Relaxed structures from a DFT study of these cases:
- an In vacancy with added 2 H near the interface of amorphous HfO2 on amorphous In2O3
- an In vacancy near the interface of amorphous HfO2 on amorphous In2O3

They can include metastable forms and reference structures, such as a clean host or a free molecule. Learned potentials proposed many of the starting structures, and made any amorphous part.

A periodic cell (H2Hf40In51O158, charge -1), relaxed in r2SCAN:
251
Lattice="11 0 0 0 11 0 0 0 26.2338" pbc="T T T"
O 10.88 9.541 0.005
Hf 7.701 8.225 0.208
O 5.877 9.526 0.176
Hf 5.515 5.584 0.331
O 9.52 7.199 0.257
O 0.007 4.636 0.389
O 1.058 0.888 0.56
In 1.8 5.788 0.64
O 3.874 6.585 0.628
In 9.841 0.285 0.655
O 7.735 0.901 0.74
O 2.716 3.752 0.996
O 2.836 9.724 1.105
In 5.731 0.395 1.358
In 0.752 2.969 1.398
O 3.783 1.341 1.59
In 4.414 8.418 1.591
O 6.481 7.312 1.695
O 8.664 9.37 1.664
O 9.876 2.064 1.899
In 10.692 8.361 1.911
In 7.914 3 2.05
O 5.625 4.658 2.082
O 1.501 7.33 2.134
In 2.121 0.194 2.44
O 6.116 2.05 2.63
In 4.2 3.155 2.669
O 1.002 4.819 2.881
O 8.27 4.914 2.881
O 5.535 10.031 3.006
O 0.199 10.21 3.006
O 1.341 1.999 3.254
In 7.446 9.184 3.313
In 6.481 6.007 3.477
O 4.298 7.501 3.524
In 10.136 5.38 3.629
In 2.38 6.505 3.829
O 10.038 7.51 3.793
In 10.259 1.56 3.933
O 8.246 2.23 4.121
O 3.534 4.606 4.133
In 6.339 1.056 4.528
O 2.646 10.562 4.457
O 4.268 2.109 4.589
In 1.653 3.641 4.602
O 7.16 7.636 4.59
O 7.955 10.604 4.717
O 10.503 3.522 4.827
In 4.249 9.072 4.981
In 0.765 9.591 4.973
O 2.235 8.096 5.345
O 6.405 5.011 5.398
O 10.715 0.501 5.632
O 1.381 5.607 5.59
In 8.248 3.629 5.68
O 9.219 5.507 5.69
In 8.946 7.526 5.717
In 4.789 3.687 5.852
O 5.088 10.856 5.886
In 3.163 0.891 6.062
O 6.614 2.39 6.243
O 1.821 2.542 6.356
O 10.338 8.932 6.443
In 8.996 10.603 6.535
O 4.643 7.944 6.736
In 10.875 4.832 6.904
In 2.687 6.759 7.039
In 5.999 6.318 7.11
O 4.187 5.135 7.244
O 9.655 3.097 7.42
O 7.555 7.781 7.374
In 0.362 1.592 7.523
O 4.182 2.251 7.558
O 1.825 10.89 7.554
In 5.907 1.013 7.719
O 7.401 10.525 7.811
O 10.363 6.47 8.098
O 1.653 4.93 8.164
O 10.085 0.146 8.345
O 7.478 5.163 8.489
In 5.868 9.041 8.513
In 0.477 9.332 8.524
In 3.133 3.645 8.68
O 1.783 7.694 8.654
O 4.594 10.668 8.73
In 8.653 7.062 8.994
O 5.394 7.102 9.169
O 7.01 1.861 9.276
O 1.563 2.171 9.333
In 8.58 3.41 9.296
In 2.818 0.357 9.511
O 9.699 8.851 9.641
In 0.763 5.994 9.685
In 8.495 10.983 9.808
O 10.305 4.413 10.04
O 4.516 4.194 10.217
In 6.29 5.579 10.196
O 6.839 9.75 10.285
H 3.942 7.256 10.382
O 1.512 9.994 10.373
O 9.393 1.803 10.681
In 5.618 2.361 10.824
In 0.321 2.822 11.02
O 8.039 6.921 11.013
O 3.784 1.4 11.098
O 7.245 3.839 11.057
O 3.397 7.107 11.187
O 1.701 4.642 11.407
O 0.456 7.095 11.436
In 9.738 8.336 11.675
In 1.961 8.586 11.792
In 3.637 5.191 12.047
O 8.752 10.154 12.111
O 6.644 1.232 12.243
O 5.855 5.631 12.3
In 6.603 10.201 12.277
In 8.301 2.652 12.42
H 6.295 4.755 12.352
O 1.032 1.704 12.733
O 10.172 3.691 12.823
In 0.171 5.462 12.843
In 3.051 2.077 12.952
O 4.451 3.557 13.139
In 7.375 6.952 13.068
O 5.957 8.509 13.239
O 0.231 9.169 13.202
O 9.46 7.026 13.402
O 3.149 9.032 13.425
In 9.911 10.728 13.751
O 9.217 1.644 14.005
O 7.095 3.454 14.106
O 1.506 4.033 14.199
O 3.992 6.034 14.168
O 3.61 0.876 14.523
Hf 0.127 2.615 14.55
O 0.828 6.484 14.547
In 2.07 10.36 14.629
O 6.902 5.991 14.823
Hf 4.448 8.097 14.764
Hf 5.41 4.365 14.861
O 8.92 9.296 15.015
O 0.409 0.52 15.089
Hf 10.437 7.867 15.101
O 6.89 0.497 15.312
Hf 2.379 5.468 15.486
Hf 7.883 2.294 15.601
O 9.706 3.71 15.62
O 1.046 8.867 15.751
O 3.559 3.861 15.901
O 6.032 8.343 15.934
O 3.718 9.737 15.989
Hf 4.894 0.634 16.139
O 5.848 2.712 16.274
O 3.253 7.2 16.259
O 9.3 6.613 16.368
O 9.174 1.006 16.535
O 0.943 2.433 16.523
Hf 7.126 6.914 16.636
Hf 8.089 10.282 16.649
O 5.628 5.419 16.792
Hf 9.401 4.744 17.272
O 1.698 5.076 17.343
Hf 2.302 8.623 17.334
O 10.108 9.849 17.346
Hf 0.072 0.75 17.426
O 6 10.533 17.423
O 8.007 3.295 17.467
O 3.673 1.218 17.605
Hf 2.549 3.121 17.63
O 7.951 8.499 17.839
O 1.612 10.476 17.877
Hf 6.209 4.036 18.041
O 0.7 7.512 18.093
O 7.648 5.647 18.302
O 4.371 3.475 18.574
O 10.601 4.471 18.784
O 8.121 10.81 18.77
O 1.496 1.714 18.948
Hf 10.056 8.565 18.884
O 10.089 1.587 19.055
Hf 6.473 9.726 19.147
O 3.222 9.061 19.162
Hf 1.21 5.848 19.344
O 5.843 7.814 19.334
Hf 2.928 0.201 19.366
O 2.106 3.93 19.629
O 3.147 6.273 19.582
O 9.042 7.187 19.941
O 4.929 10.79 19.951
Hf 0.227 2.963 20.134
O 6.094 4.516 20.126
Hf 7.131 6.434 20.261
O 10.362 9.941 20.276
Hf 8.88 0.677 20.415
Hf 4.058 3.711 20.539
Hf 4.01 7.692 20.506
O 7.152 1.872 20.646
O 0.468 7.524 20.577
O 3.632 1.754 20.815
O 7.138 10.26 21.089
O 0.286 4.981 21.17
O 1.891 10.783 21.181
O 9.563 2.537 21.338
O 8.419 5.158 21.334
O 5.462 6.731 21.548
Hf 5.611 0.821 21.588
Hf 9.883 6.566 21.845
Hf 0.826 9.154 21.754
Hf 7.414 3.537 21.873
O 1.079 2.526 21.992
O 3.182 4.782 21.993
O 7.793 7.622 22.013
O 2.748 8.093 22.023
O 5.331 2.9 22.202
O 9.282 0.179 22.386
O 9.998 8.566 22.646
O 4.221 10.953 22.733
Hf 2.461 1.11 22.818
Hf 8.037 9.603 22.873
Hf 1.303 4.494 23.025
O 6.441 4.836 23.226
O 0.64 6.514 23.194
Hf 10.215 1.823 23.281
Hf 6.486 6.854 23.415
O 6.756 0.366 23.517
O 8.199 2.803 23.524
Hf 4.42 4.443 23.635
O 6.151 8.876 23.632
O 0.796 0.622 23.779
O 2.965 2.867 23.827
O 1.15 9.073 23.821
O 9.193 6.33 23.904
O 10.731 3.708 23.994
O 4.563 6.48 24.03
Hf 2.613 7.35 24.007
O 2.486 5.278 24.507
Hf 5.022 10.338 24.547
Hf 10.463 7.925 24.695
O 8.579 9.065 24.798
O 3.122 0.477 24.872
O 3.515 8.961 24.873
O 9.377 1.16 25.031
Hf 7.445 1.802 25.121
In 9.398 4.811 25.346
O 4.949 3.96 25.536
O 6.888 6.606 25.458
O 5.476 1.195 25.577
O 1.282 7.421 25.614
Hf 1.801 10.107 25.579
In 3.526 2.29 25.883
O 7.856 3.619 26.174

A periodic cell (H2Hf40In51O158, charge +2, net moment 1 μB), relaxed in r2SCAN:
251
Lattice="11 0 0 0 11 0 0 0 26.2338" pbc="T T T"
O 7.754 3.6 0.001
O 10.757 9.453 0.004
O 9.452 7.088 0.284
Hf 7.635 8.076 0.278
O 5.793 9.397 0.273
Hf 5.613 5.412 0.442
In 1.806 5.509 0.426
O 10.947 4.463 0.496
O 0.913 0.806 0.58
O 3.861 6.305 0.556
In 9.705 0.175 0.727
O 7.676 0.906 0.806
O 2.678 3.533 1.051
In 4.08 8.314 1.065
O 2.485 9.618 1.087
In 0.645 2.764 1.399
In 5.808 0.201 1.524
O 3.809 1.101 1.607
O 6.575 6.965 1.644
O 8.559 9.331 1.718
In 10.543 8.298 1.925
O 1.223 6.994 1.989
O 9.779 1.888 2.112
In 7.883 2.881 2.137
O 5.491 4.557 2.28
In 2.031 0.121 2.459
In 4.237 2.914 2.597
O 8.368 4.831 2.695
O 6.12 1.94 2.818
O 1.105 4.967 2.997
O 3.99 7.886 3.095
O 0.244 10.002 3.085
O 1.28 1.973 3.263
O 5.92 10.211 3.389
In 6.72 5.892 3.471
In 10.097 5.288 3.728
In 2.366 6.713 3.72
In 7.783 9.042 3.659
O 9.584 7.517 3.768
In 10.14 1.612 4.19
O 8.199 2.397 4.478
O 6.476 7.711 4.524
O 2.738 10.745 4.49
O 3.782 2.604 4.621
In 1.812 3.583 4.621
In 6.527 0.952 4.707
In 4.371 9.148 4.778
O 10.751 3.538 4.876
O 8.242 10.628 4.912
O 3.173 5.24 5.042
In 0.933 9.775 5.081
O 2.295 8.173 5.213
O 6.318 5.15 5.431
O 8.994 5.327 5.574
O 0.65 6.106 5.596
O 10.773 0.516 5.789
In 4.735 3.941 5.946
In 9.863 7.202 6.041
O 5.031 10.924 5.985
In 3.15 0.999 6.182
In 7.883 3.668 6.22
O 6.193 2.362 6.357
In 6.352 7.038 6.519
O 1.812 2.714 6.603
O 10.796 8.975 6.644
In 2.573 6.584 6.747
O 4.444 7.893 6.689
In 9.095 10.27 6.769
In 10.819 4.583 6.852
O 8.168 8.092 6.854
O 9.672 2.993 7.614
O 4.224 5.015 7.643
O 1.869 10.977 7.64
In 0.296 1.528 7.683
O 7.273 10.265 7.862
In 5.703 0.674 7.958
O 9.895 6.196 8.035
O 3.935 1.824 8.083
O 7.408 4.592 8.15
O 1.502 5.076 8.115
O 2.11 7.759 8.477
O 10.017 0.058 8.552
In 2.887 3.592 8.643
In 0.744 9.463 8.596
O 6.162 7.142 8.689
In 8.356 7.619 8.943
In 4.253 8.256 8.913
In 5.768 5.177 9.233
O 7.572 9.712 9.198
O 4.526 10.264 9.151
O 6.84 1.659 9.391
O 1.437 2.203 9.462
In 8.78 3.777 9.48
In 0.48 6.365 9.466
O 10.35 8.297 9.585
In 2.919 0.524 9.684
In 8.445 0.434 10.12
O 4.368 4.015 10.195
O 10.449 4.726 10.382
O 1.662 10.025 10.472
O 9.501 2.139 10.741
O 3.754 7.348 10.853
In 5.615 2.327 11.046
O 8.267 7.373 10.985
O 7.255 3.84 11.063
In 0.43 2.984 11.151
O 3.762 1.44 11.376
H 6.475 4.965 11.532
O 0.831 7.021 11.493
O 5.952 5.844 11.575
In 10.021 8.326 11.67
O 1.997 4.356 11.839
In 2.279 8.541 11.771
In 3.854 5.409 11.876
O 9.08 10.27 11.856
O 7.047 1.118 12.079
H 5.609 8.747 12.19
In 8.369 2.848 12.541
O 0.92 1.611 12.79
In 7.437 6.845 12.771
In 0.256 5.529 12.862
O 4.693 3.629 13.035
O 10.256 3.755 13.009
O 6.131 8.696 13.008
In 2.947 2.455 13.071
O 0.386 9.148 13.216
In 10.491 0.02 13.269
In 7.385 10.472 13.27
O 9.534 7.026 13.367
O 3.357 9.007 13.482
O 9.229 1.549 14.014
O 3.933 6.067 14.053
O 7.219 3.476 14.251
O 1.616 3.863 14.371
O 6.575 6.169 14.527
O 3.608 1.046 14.566
O 8.827 9.454 14.589
Hf 0.118 2.611 14.667
O 0.762 6.416 14.714
In 2.262 10.404 14.669
Hf 5.439 4.333 14.797
Hf 4.553 8.038 14.82
O 6.862 0.392 15.112
Hf 10.468 8.051 15.072
O 0.504 0.515 15.156
Hf 2.421 5.479 15.49
Hf 7.941 2.197 15.695
O 9.656 3.576 15.719
O 6.316 8.506 15.704
O 1.248 8.837 15.66
O 3.656 3.881 15.909
O 3.871 9.735 16.024
Hf 4.883 0.644 16.171
O 9.178 6.502 16.207
O 5.907 2.591 16.304
O 3.405 7.18 16.3
Hf 7.18 6.85 16.479
Hf 8.063 10.039 16.47
O 9.132 0.787 16.609
O 0.882 2.442 16.647
O 5.759 5.356 16.688
O 9.995 9.241 16.859
Hf 9.374 4.729 17.313
Hf 0.09 0.762 17.413
O 1.773 5.064 17.356
Hf 2.265 8.539 17.363
O 6.237 10.718 17.448
O 3.624 1.151 17.613
O 8.035 3.213 17.556
Hf 2.571 3.124 17.659
O 7.772 8.362 17.759
O 1.461 10.372 17.914
Hf 6.232 3.983 18.024
O 0.682 7.476 18.105
O 7.649 5.624 18.266
O 4.391 3.426 18.57
O 10.616 4.449 18.781
Hf 9.93 8.604 18.836
O 8.488 10.347 18.816
O 1.495 1.665 18.968
O 10.071 1.54 19.06
Hf 6.555 9.683 19.118
O 3.188 9.042 19.161
Hf 2.908 0.146 19.389
Hf 1.206 5.821 19.362
O 5.821 7.849 19.386
O 2.117 3.887 19.637
O 3.138 6.264 19.593
O 9.021 7.213 19.918
O 4.951 10.729 19.914
Hf 0.22 2.913 20.143
O 6.119 4.453 20.1
Hf 7.116 6.395 20.239
O 10.482 9.892 20.274
Hf 8.931 0.57 20.453
Hf 4.078 3.656 20.546
Hf 4.006 7.684 20.515
O 7.192 1.776 20.621
O 0.465 7.415 20.618
O 3.642 1.689 20.805
O 7.175 10.218 21.063
O 0.262 4.887 21.184
O 1.908 10.722 21.219
O 8.418 5.109 21.287
O 9.57 2.455 21.374
O 5.439 6.635 21.497
Hf 5.61 0.759 21.554
Hf 0.813 9.073 21.739
Hf 9.875 6.503 21.849
Hf 7.431 3.472 21.851
O 1.067 2.446 22.013
O 3.166 4.669 22.016
O 7.768 7.541 22.033
O 2.751 8.069 22.048
O 5.357 2.829 22.167
O 9.294 0.093 22.414
O 9.979 8.49 22.659
O 4.226 10.907 22.745
Hf 2.445 1.04 22.824
Hf 8.008 9.522 22.904
Hf 1.277 4.407 23.012
O 6.423 4.773 23.207
O 0.661 6.437 23.168
Hf 10.183 1.762 23.332
Hf 6.391 6.799 23.387
O 6.745 0.3 23.544
O 8.177 2.751 23.546
O 6.079 8.829 23.598
Hf 4.419 4.356 23.652
O 3.004 2.761 23.844
O 1.12 8.997 23.84
O 0.783 0.57 23.856
O 9.237 6.221 23.93
O 4.463 6.41 23.917
Hf 2.561 7.279 23.998
O 10.733 3.631 24.051
O 2.447 5.164 24.539
Hf 4.998 10.293 24.54
Hf 10.405 7.832 24.713
O 8.487 8.928 24.812
O 3.104 0.371 24.884
O 3.483 8.838 25.026
O 9.314 1.107 25.091
Hf 7.39 1.761 25.141
In 9.358 4.728 25.402
O 6.77 6.548 25.412
Hf 1.631 10.123 25.523
O 5.477 1.051 25.648
O 4.967 3.836 25.557
O 1.208 7.265 25.616
In 3.573 2.158 25.883

A periodic cell (H2Hf40In51O158, net moment 1 μB), relaxed in r2SCAN:
251
Lattice="11 0 0 0 11 0 0 0 26.2338" pbc="T T T"
O 10.887 9.524 0.002
O 9.536 7.168 0.227
Hf 7.719 8.206 0.185
O 5.898 9.505 0.175
Hf 5.548 5.538 0.318
O 0.036 4.622 0.39
In 9.86 0.282 0.63
O 1.075 0.863 0.571
In 1.834 5.768 0.571
O 3.911 6.548 0.62
O 7.751 0.898 0.736
O 2.74 3.729 0.997
O 2.843 9.688 1.115
In 5.749 0.373 1.357
In 0.774 2.959 1.411
O 3.797 1.31 1.589
In 4.437 8.389 1.564
O 6.525 7.286 1.694
O 8.675 9.338 1.66
O 9.899 2.047 1.897
In 10.704 8.342 1.897
In 7.932 2.957 2.058
O 5.655 4.614 2.073
O 1.491 7.274 2.1
In 2.133 0.165 2.447
O 6.132 2.01 2.65
In 4.217 3.115 2.675
O 1.022 4.782 2.917
O 8.301 4.85 2.961
O 5.525 9.992 3.005
O 0.212 10.18 3.032
O 1.357 1.972 3.269
In 7.437 9.144 3.293
In 6.508 5.971 3.452
O 4.315 7.465 3.502
In 10.173 5.365 3.678
In 2.401 6.457 3.775
O 10.034 7.487 3.785
In 10.282 1.513 3.926
O 8.264 2.147 4.132
O 3.549 4.57 4.145
O 2.642 10.548 4.491
In 6.355 1.021 4.565
O 4.294 2.071 4.604
In 1.651 3.606 4.625
O 7.135 7.604 4.601
O 10.478 3.495 4.831
O 7.932 10.519 4.752
In 4.262 9.065 4.932
In 0.77 9.565 4.999
O 2.262 8.048 5.299
O 6.467 4.972 5.37
In 8.325 3.613 5.648
O 1.374 5.564 5.605
O 10.717 0.494 5.662
In 8.938 7.555 5.673
In 4.828 3.673 5.832
O 9.277 5.538 5.819
O 5.095 10.812 5.924
In 3.179 0.869 6.1
O 6.668 2.39 6.266
O 1.828 2.536 6.386
O 10.307 8.94 6.46
In 8.979 10.629 6.56
O 4.685 7.948 6.731
In 2.725 6.685 6.943
In 10.931 4.852 7.023
In 6.08 6.304 7.024
O 4.272 5.169 7.207
O 7.557 7.797 7.407
In 0.356 1.612 7.547
O 4.203 2.284 7.508
O 9.673 3.14 7.462
O 1.815 10.913 7.622
In 5.922 1.108 7.793
O 7.383 10.588 7.841
O 1.768 4.986 8.205
O 10.606 6.549 8.235
In 5.835 9.114 8.331
O 10.024 0.219 8.39
O 1.578 7.722 8.412
O 7.483 5.266 8.524
In 0.401 9.477 8.577
In 3.163 3.6 8.701
O 4.594 10.732 8.753
In 8.762 7.066 8.977
O 5.305 7.197 9.231
In 8.579 3.438 9.343
O 6.995 1.851 9.409
O 1.559 2.187 9.351
In 2.828 0.37 9.615
H 4.419 7.216 9.686
O 9.69 8.883 9.653
In 8.404 0.088 9.903
In 1.05 5.975 9.879
O 10.343 4.503 9.977
O 4.544 4.171 10.174
In 6.29 5.581 10.255
O 6.786 9.646 10.251
O 1.56 9.916 10.393
H 7.114 8.809 10.625
O 9.41 1.902 10.732
O 2.98 6.906 10.756
O 7.975 7.125 10.935
In 5.576 2.443 11.033
In 0.303 2.887 11.021
O 7.299 3.914 11.057
O 3.698 1.49 11.189
O 1.684 4.537 11.534
O 0.355 7.081 11.503
In 9.701 8.369 11.704
In 2.036 8.466 11.801
In 3.663 5.315 11.98
O 8.842 10.308 11.966
O 5.625 6.021 12.111
O 6.78 1.315 12.277
In 8.29 2.828 12.504
O 0.873 1.609 12.742
O 10.174 3.743 12.876
In 0.043 5.558 12.941
In 2.908 2.242 13.024
In 7.227 6.978 12.97
O 4.5 3.564 13.063
O 0.255 9.152 13.203
In 7.032 10.491 13.16
O 6.027 8.722 13.277
O 9.313 7.081 13.415
In 10.263 10.969 13.397
O 3.203 8.901 13.457
O 9.191 1.645 14.025
O 3.824 6.013 14.113
O 1.543 3.949 14.219
O 7.148 3.61 14.264
O 3.58 0.95 14.519
Hf 0.093 2.643 14.602
O 8.817 9.518 14.629
In 2.19 10.339 14.634
O 6.344 6.314 14.742
O 0.62 6.434 14.736
Hf 4.615 8.037 14.737
Hf 5.327 4.401 14.808
O 6.828 0.42 15.111
O 0.468 0.534 15.119
Hf 10.357 8.1 15.122
Hf 2.326 5.517 15.487
Hf 7.88 2.257 15.645
O 9.669 3.669 15.66
O 1.169 8.829 15.662
O 3.55 3.89 15.9
O 6.229 8.566 15.945
O 3.827 9.731 15.987
Hf 4.862 0.628 16.159
O 9.071 6.574 16.237
O 5.854 2.599 16.297
O 3.348 7.18 16.288
Hf 8.032 10.102 16.473
O 9.101 0.855 16.571
O 0.884 2.464 16.576
Hf 7.056 6.897 16.637
O 5.675 5.316 16.786
O 9.99 9.345 16.876
Hf 9.358 4.778 17.279
Hf 2.269 8.56 17.324
Hf 0.07 0.791 17.369
O 1.713 5.083 17.362
O 8.034 3.254 17.493
O 6.211 10.789 17.477
O 3.606 1.166 17.588
Hf 2.547 3.153 17.643
O 7.84 8.418 17.836
O 1.456 10.415 17.877
Hf 6.223 3.954 18.053
O 0.654 7.516 18.094
O 7.634 5.616 18.311
O 4.369 3.417 18.567
O 10.586 4.497 18.772
Hf 9.917 8.649 18.822
O 8.462 10.445 18.791
O 1.485 1.708 18.934
O 10.074 1.595 19.017
O 3.167 9.068 19.136
Hf 6.554 9.717 19.113
O 5.824 7.849 19.316
Hf 2.897 0.175 19.358
Hf 1.192 5.869 19.354
O 2.107 3.931 19.628
O 3.135 6.299 19.565
O 9.054 7.217 19.904
O 4.93 10.723 19.921
Hf 0.222 2.967 20.118
O 6.082 4.493 20.115
Hf 7.127 6.431 20.243
O 10.475 9.941 20.247
Hf 8.931 0.636 20.407
Hf 4.06 3.684 20.533
Hf 4.016 7.715 20.477
O 7.179 1.828 20.569
O 0.495 7.464 20.622
O 3.649 1.719 20.778
O 7.177 10.261 21.039
O 0.276 4.951 21.177
O 1.917 10.776 21.189
O 9.568 2.52 21.322
O 8.416 5.152 21.288
Hf 5.608 0.793 21.536
O 5.468 6.729 21.516
Hf 0.839 9.131 21.722
Hf 7.428 3.507 21.825
Hf 9.891 6.556 21.831
O 1.085 2.51 21.979
O 3.187 4.758 21.988
O 7.801 7.611 21.986
O 2.777 8.092 22.016
O 5.351 2.863 22.161
O 9.311 0.159 22.359
O 10.01 8.554 22.625
O 4.243 10.949 22.724
Hf 2.461 1.089 22.818
Hf 8.044 9.59 22.865
Hf 1.306 4.478 23.022
O 6.446 4.811 23.183
O 0.639 6.493 23.211
Hf 10.224 1.819 23.272
Hf 6.5 6.828 23.391
O 6.778 0.339 23.497
O 8.193 2.783 23.494
Hf 4.433 4.421 23.62
O 6.17 8.853 23.617
O 0.8 0.629 23.79
O 2.98 2.848 23.821
O 1.164 9.071 23.801
O 9.19 6.317 23.88
O 10.734 3.696 23.995
O 4.577 6.456 24.003
Hf 2.637 7.345 23.982
O 2.497 5.267 24.509
Hf 5.042 10.327 24.527
Hf 10.484 7.912 24.669
O 8.601 9.054 24.781
O 3.133 0.446 24.87
O 3.542 8.939 24.868
O 9.376 1.151 25.014
Hf 7.452 1.802 25.108
In 9.418 4.823 25.356
O 6.895 6.589 25.442
O 4.971 3.929 25.517
O 5.492 1.172 25.569
O 1.315 7.442 25.599
Hf 1.819 10.068 25.581
In 3.535 2.261 25.877
O 7.872 3.618 26.177

A periodic cell (H2Hf40In51O158, charge +1, net moment 2 μB), relaxed in r2SCAN:
251
Lattice="11 0 0 0 11 0 0 0 26.2338" pbc="T T T"
O 10.874 9.49 0.011
Hf 7.704 8.182 0.174
O 5.879 9.49 0.177
Hf 5.545 5.517 0.327
O 9.521 7.164 0.261
O 0.001 4.579 0.439
In 1.859 5.667 0.491
In 9.793 0.22 0.611
O 1.061 0.798 0.558
O 7.723 0.874 0.705
O 3.897 6.512 0.655
O 2.704 3.673 0.987
O 2.76 9.573 1.18
In 0.742 2.827 1.262
In 5.753 0.353 1.355
O 3.791 1.267 1.582
In 4.465 8.377 1.556
O 8.643 9.36 1.65
O 6.51 7.273 1.692
O 9.87 1.99 1.865
In 10.639 8.363 1.896
In 7.921 2.967 2.048
O 5.64 4.594 2.085
O 1.458 7.199 2.102
In 2.129 0.156 2.453
O 6.136 1.991 2.639
In 4.208 3.083 2.671
O 8.282 4.879 2.913
O 1.07 5.089 2.899
O 5.509 9.962 2.997
O 0.224 10.164 3.034
O 1.362 2.048 3.191
In 7.434 9.152 3.306
In 6.494 5.976 3.452
O 4.337 7.466 3.517
In 10.13 5.413 3.646
O 10.008 7.521 3.767
In 10.281 1.535 3.893
In 2.483 6.479 3.861
O 8.269 2.199 4.13
O 3.541 4.555 4.136
O 2.643 10.576 4.487
In 6.367 1.051 4.57
O 4.309 2.08 4.6
In 1.643 3.645 4.607
O 7.147 7.606 4.604
O 10.513 3.547 4.668
O 7.94 10.556 4.73
In 4.282 9.092 4.936
In 0.781 9.603 5.024
O 2.277 8.075 5.312
O 6.478 4.98 5.368
O 10.712 0.527 5.633
O 1.406 5.568 5.646
In 8.328 3.642 5.654
In 8.944 7.565 5.689
In 4.834 3.679 5.838
O 9.32 5.547 5.804
O 5.106 10.831 5.912
In 3.188 0.886 6.103
O 6.676 2.405 6.272
O 1.819 2.544 6.346
O 10.306 8.965 6.45
In 8.978 10.657 6.55
O 4.698 7.958 6.73
In 6.096 6.309 7.034
In 2.756 6.708 6.984
In 10.951 4.895 7.084
O 4.294 5.179 7.205
O 9.691 3.159 7.394
O 7.57 7.805 7.409
In 0.368 1.625 7.534
O 4.201 2.296 7.504
O 1.809 10.916 7.593
In 5.926 1.115 7.792
O 7.385 10.591 7.833
O 1.807 5.021 8.227
O 10.627 6.61 8.248
In 5.842 9.12 8.339
O 10.027 0.24 8.37
O 1.6 7.756 8.428
O 7.504 5.277 8.518
In 0.396 9.495 8.584
In 3.175 3.607 8.725
O 4.589 10.735 8.725
In 8.772 7.089 8.99
O 5.313 7.202 9.234
O 1.571 2.19 9.333
In 8.59 3.434 9.322
O 7.009 1.858 9.397
In 2.834 0.372 9.604
H 4.433 7.224 9.702
O 9.684 8.92 9.668
In 8.419 0.088 9.908
O 10.386 4.475 9.874
In 1.071 5.99 9.902
O 4.563 4.187 10.175
In 6.311 5.592 10.26
O 6.784 9.661 10.252
O 1.565 9.928 10.387
H 7.108 8.826 10.634
O 9.42 1.907 10.716
O 2.988 6.923 10.77
O 7.986 7.131 10.941
In 5.592 2.458 11.022
In 0.311 2.894 11.015
O 7.321 3.921 11.04
O 3.717 1.499 11.16
O 1.696 4.541 11.522
O 0.352 7.081 11.516
In 9.705 8.38 11.721
In 2.032 8.482 11.809
In 3.673 5.326 11.989
O 8.832 10.314 11.979
O 5.641 6.016 12.117
O 6.784 1.327 12.268
In 8.296 2.838 12.498
O 0.894 1.634 12.744
O 10.178 3.757 12.843
In 2.929 2.225 13
In 0.064 5.563 12.974
In 7.235 6.982 12.983
O 4.496 3.569 13.062
In 7.009 10.502 13.149
O 0.263 9.165 13.199
O 6.028 8.723 13.277
O 9.319 7.089 13.429
In 10.236 10.958 13.437
O 3.207 8.91 13.46
O 9.199 1.664 14.022
O 3.828 6.021 14.119
O 1.514 4.001 14.223
O 7.146 3.613 14.257
O 3.588 0.95 14.512
Hf 0.1 2.655 14.593
O 8.825 9.524 14.636
In 2.19 10.346 14.633
O 6.348 6.316 14.749
Hf 4.614 8.046 14.743
Hf 5.327 4.403 14.808
O 0.626 6.459 14.759
O 6.828 0.424 15.106
O 0.471 0.544 15.119
Hf 10.355 8.1 15.141
Hf 2.331 5.527 15.497
Hf 7.882 2.265 15.64
O 9.669 3.681 15.651
O 1.165 8.847 15.67
O 3.543 3.889 15.897
O 6.235 8.572 15.948
O 3.826 9.738 15.99
Hf 4.862 0.631 16.158
O 9.072 6.582 16.247
O 5.854 2.605 16.295
O 3.351 7.191 16.295
Hf 8.027 10.107 16.475
O 9.099 0.859 16.567
O 0.882 2.472 16.572
Hf 7.053 6.898 16.641
O 5.669 5.318 16.79
O 9.987 9.356 16.888
Hf 9.361 4.779 17.277
Hf 2.264 8.566 17.326
Hf 0.068 0.793 17.363
O 1.719 5.089 17.374
O 8.036 3.258 17.489
O 6.209 10.793 17.478
O 3.603 1.169 17.586
Hf 2.545 3.153 17.639
O 7.837 8.417 17.846
O 1.453 10.419 17.885
Hf 6.221 3.953 18.051
O 0.651 7.519 18.103
O 7.631 5.615 18.314
O 4.366 3.418 18.569
O 10.586 4.493 18.775
Hf 9.909 8.648 18.824
O 8.454 10.447 18.795
O 1.481 1.71 18.932
O 10.07 1.588 19.019
O 3.164 9.063 19.141
Hf 6.548 9.716 19.113
O 5.822 7.846 19.328
Hf 2.891 0.175 19.353
Hf 1.192 5.866 19.355
O 2.103 3.927 19.637
O 3.135 6.285 19.587
O 9.055 7.209 19.913
O 4.925 10.726 19.918
Hf 0.216 2.961 20.114
O 6.083 4.485 20.12
Hf 7.126 6.423 20.24
O 10.465 9.93 20.26
Hf 8.928 0.627 20.409
Hf 4.052 3.686 20.531
Hf 4.012 7.714 20.481
O 7.176 1.817 20.579
O 0.497 7.456 20.638
O 3.645 1.718 20.783
O 7.167 10.248 21.046
O 0.267 4.941 21.187
O 1.915 10.765 21.189
O 9.567 2.509 21.326
O 8.412 5.145 21.295
Hf 5.6 0.79 21.531
O 5.462 6.715 21.52
Hf 0.833 9.124 21.73
Hf 7.427 3.5 21.825
Hf 9.89 6.546 21.831
O 1.08 2.5 21.983
O 3.182 4.746 22.008
O 7.8 7.596 22
O 2.778 8.089 22.031
O 5.348 2.857 22.168
O 9.302 0.145 22.365
O 10.008 8.538 22.64
O 4.239 10.939 22.728
Hf 2.454 1.07 22.812
Hf 8.041 9.575 22.865
Hf 1.301 4.459 23.015
O 6.446 4.797 23.198
O 0.647 6.475 23.219
Hf 10.225 1.801 23.265
Hf 6.477 6.816 23.384
O 6.777 0.327 23.506
O 8.203 2.788 23.5
Hf 4.438 4.393 23.619
O 6.164 8.84 23.626
O 0.793 0.6 23.776
O 2.99 2.817 23.826
O 1.159 9.039 23.824
O 9.207 6.293 23.903
O 10.755 3.666 24.025
O 4.559 6.432 24.008
Hf 2.63 7.323 23.981
O 2.482 5.235 24.532
Hf 5.031 10.309 24.522
Hf 10.478 7.88 24.678
O 8.598 9.039 24.788
O 3.118 0.403 24.888
O 3.537 8.906 24.896
O 9.372 1.143 25.013
Hf 7.439 1.78 25.085
In 9.405 4.772 25.345
O 6.879 6.575 25.44
O 4.958 3.913 25.53
O 5.478 1.155 25.561
O 1.307 7.401 25.626
Hf 1.812 10.021 25.591
In 3.557 2.227 25.863
O 7.849 3.604 26.179
